In3Cu5O4 [C2], +1.5% (100) biaxial strain | DFT (PBE) | energy relative to the unstrained cell: 0.483 meV/atom | mean in-plane stress, positive in tension: 0.460 GPa
CdHgBr2I2 [P-4m2], uniaxial strain ∥ [110]: -1% | PBE+D3(BJ) | energy relative to the unstrained cell: 0.085 meV/atom | uniaxial stress, positive in tension: -0.065 GPa
SnPbSeTe [R3m], ε = -3.6% along [0001], all other strain components zero | rev-vdW-DF2 | energy relative to the unstrained cell: 8.628 meV/atom | uniaxial stress, positive in tension: -2.510 GPa
TiHfCN [R3m], uniaxial strain ∥ [11-20]: -1% | PET-MAD-S 1.6 (machine-learned potential) | energy relative to the unstrained cell: 1.543 meV/atom | uniaxial stress, positive in tension: -4.330 GPa